Simulation summary

| Compound | Case | Method | Remark | Formation energy shift for q = -1 at EF = EV under -2% in-plane biaxial strain on (001), energetically preferred orientation [meV] | Formation energy shift for q = -1 at EF = EV under +2% in-plane biaxial strain on (001), energetically preferred orientation [meV] | Strain-induced shift in formation energy for the lowest-energy defect orientation, uniaxial stress along [110], +1% strain, q = -1, EF = E_VBM [meV] |
|---|---|---|---|---|---|---|
| diamond cubic Si | aluminum-oxygen pair (Al(Si)–Oᵢ), energetically preferred configuration in each charge state | hybrid DFT (HSE06) | it may have changed its form | 135 | -437 | -146 |